Simulation summary

PBEsol predicts that Cu substituting for Pt in MnPt2Ag (P2/m) (1 in 16) has an average DOS within approximately ±0.4 eV of the Fermi level of 0.655 states/eV per atom, a total spin magnetic moment of the cell of 0.000 Bohr magnetons and a largest single-site spin moment (m_max) of 3.401 Bohr magnetons. r²SCAN gives Al₂AuZr₂ (#127) an average DOS within approximately ±0.4 eV of the Fermi level of 0.383 states/eV per atom. HSE06 predicts that the (010) facet of InBi₂S₄Cl (#12) (film 5.8 angstroms in thickness) has a surface formation energy of 0.48 J/m2. PBEsol+DMFT gives PtNi₃Co₂Cr₂ (#69) a maximum PM-phase persistent d-shell moment of 2.069 Bohr magnetons and a max. d-shell μ_inst of 2.824 Bohr magnetons. LDA predicts that the (001) facet of ordered NiGe₀.₅Si₀.₅ (#11) (film 5.7 angstroms in thickness) has an average DOS within approximately ±0.2 eV of the Fermi level of 0.545 states/eV per atom. PBEsol predicts that a neutral Vac_Sb center (5-fold site) in HfSb₂ (#129) (24 atoms per supercell) has an average DOS within approximately ±0.4 eV of the Fermi level of 0.418 states/eV per atom. HSE06 predicts that the (110) surface of WPd3Cu2 (P4/mmm) (5.9 Å film) has an average DOS within approximately ±0.2 eV of the Fermi level of 0.418 states/eV per atom. HSE06 gives the (11-20) surface of YNi2CuGa4 (R-3m) (8.1 Å film) a work function Φ of 4.27 eV. PET-OMAD-S (machine-learned potential) gives Ir4Bi4TeS3 (R3) a cell volume per atom of 20.3 Å^3/atom. PET-OMat-S (machine-learned potential) gives NbW4AlN6 (P3m1) a stiffness matrix element C44 of 50.94 GPa and an isotropic Poisson ratio (VRH) of 0.380. vdW-DF2 gives a Bi_Te center (site 3 of 4) in Mo₃TaS₄Te₄ (#6) (1 out of 8) (remark: doubtful: it includes the strain energy of another functional's geometry) an energy of substitution of 1.06 eV. LDA gives the (110) facet of Mo₃Ti₅ (#123) (film 4.5 angstroms in thickness) (remark: doubtful: it includes the strain energy of another functional's geometry) a surface formation energy of 2.35 J/m2. MACE-MPA-0 (machine-learned potential) predicts that a Te_Cl center in a sheet of HfS₂Cl₂ (1 out of 12) has an energy of substitution of 2.53 eV. r²SCAN gives a Cu_Ti center in geikielite (TiMgO₃) (dopant: Cu, 7.14%) a cell parameter a of 5.049 angstrom, a c-axis lattice parameter of 13.87 angstrom, a ⟨d_NN⟩ (dopant site, 6-fold coordination) of 1.961 angstrom and a change in cell volume per atom of -0.271 %. HSE12 gives a neutral Vac_Tc center (6-fold site) in C14 Laves phase Tc₂Sc (36 atoms per supercell) an average DOS within approximately ±0.4 eV of the Fermi level of 0.618 states/eV per atom. SCAN+rVV10 gives VNb₂ZrN₄ (#25) an average DOS within approximately ±0.4 eV of the Fermi level of 0.387 states/eV per atom. HSE12 predicts that a (11-20) film of CuIrS2 (about 14 Å thick (on the ordered crystal's own axes), with Rh for the outermost Ir) has a calculated minimum vertical band gap of 1.422 eV. LDA gives the (001) facet of CuAg (#65) (film 4.1 angstroms in thickness) (remark: doubtful: it includes the strain energy of another functional's geometry) a surface formation energy of 1.91 J/m2. PBEsol gives a Ni_Rh center in Pt₂RhFe₅ (#139) (1 out of 4) an average DOS within approximately ±0.4 eV of the Fermi level of 1.151 states/eV per atom, a near-E_F spin polarization of -17.18 %, a total spin magnetic moment of the cell of 57.18 Bohr magnetons and a largest single-site spin moment (m_max) of 2.727 Bohr magnetons. vdW-DF-cx predicts that a Co_Cu center (site 2 of 2) in Cu₃BaO₄ (#65) (1 out of 12) (remark: doubtful: it includes the strain energy of another functional's geometry) has an energy of substitution of -0.28 eV. HSE06 gives the (112̄0) facet of Cd₂Mg₂S₃Te (#156) (film 8.4 angstroms in thickness) a calculated band gap E_g of 2.61 eV. PBEsol predicts that a neutral Ru interstitial in Y6RuSb2 (P-62m) (27-atom cell) has an average DOS within approximately ±0.4 eV of the Fermi level of 0.872 states/eV per atom. optB88-vdW gives a Sn_Sb center in GaHf₅Sb₃ (#193) (1 out of 12) an average DOS within approximately ±0.4 eV of the Fermi level of 0.423 states/eV per atom. r²SCAN predicts that the (11-20) surface of FrK2H3 (P-3m1) (8.3 Å film) has a calculated minimum vertical band gap of 2.879 eV. SOGGA11 predicts that SnAlAu₂Ba (#129) has an average DOS within approximately ±0.4 eV of the Fermi level of 0.472 states/eV per atom. PBEsol predicts that an Ag_Zr center in AlB2-type ZrB₂ (1 out of 8) has an average DOS within approximately ±0.4 eV of the Fermi level of 0.163 states/eV per atom. HSE06 predicts that a Hg_Ga center in ordered In₀.₂Ga₀.₈P (#82) (1 out of 12) has a calculated largest E_g near the Fermi energy of 2.078 eV and a calculated E_gap (HOMO-LUMO) of 0.000 eV. MACE-MPA-0 (machine-learned potential) gives Bi₂Zr₆SbO₆ (#69) a transverse sound velocity v_t of the polycrystalline aggregate of 2.350 km s⁻¹ and a Debye temperature from elastic constants of 309.0 K. vdW-DF2 predicts that the (100) facet of PtFe₈ (#139) (film 4.3 angstroms in thickness) has a work function Φ of 4.39 eV. r²SCAN predicts that Sn₂Ni₄Sr (#140) has a formation energy per atom of -0.29 eV atom⁻¹. PBEsol predicts that Zn₃MgCd₂S₆ (#6) has a formation energy per atom of -0.82 eV atom⁻¹. MS1 gives a neutral Vac_O center (site 1 of 3) in CdMg₂O₃ (#9) (36 atoms per supercell) a calculated largest E_g near the Fermi energy of 1.942 eV and a calculated E_gap (HOMO-LUMO) of 1.942 eV.